DFT results

[HSE06 hybrid DFT] Li3NbTe4 (space group P-43m): computed least direct gap = 2.43 eV